{"formula": "SnGe2As4", "sg": "P-42m", "case": "119Sn Mössbauer spectrum", "xc": "r2SCAN+rVV10", "isomer shift (IS) at the Sn site relative to CaSnO3 or SnO2 [mm/s]": 1.87, "Sn Mössbauer ΔE_Q [mm/s]": 0.05, "V_zz(Sn) [×10²¹ V/m²]": -0.66, "asymmetry parameter η of the Sn EFG tensor": 0.00}